formula & functional & result \\
\hline
Pd2Si (0001) (P-62m) on a GaN (0001)A (P6_3mc) substrate & r2SCAN+rVV10 & minimum interfacial distance 1.79 angstrom; dipole-induced potential shift at the interface 1.25 eV \\
P21/m TaSe3(001) on Pca21 HfO2(110) & r2SCAN+rVV10 & minimum interfacial distance 2.82 angstrom; dipole-induced potential shift at the interface 0.15 eV \\
TaIr3 (110) (Pm-3m) on a Tl2PtCl6 (110) (Fm-3m) substrate & r2SCAN+rVV10 & minimum interfacial distance 2.35 angstrom; dipole-induced potential shift at the interface -1.36 eV \\
AlInAs2 (100) (P-4m2) [zincblende (110)] on a GeO2 (10-11) (P3_121) substrate & r2SCAN+rVV10 & minimum interfacial distance 1.74 angstrom \\